Simulation summary

PW91 gives BaPbZr2O6 in Pmm2 (+1% biaxial strain in the (001) plane) (remark: doubtful) an electron effective mass m* of 0.67 mₑ.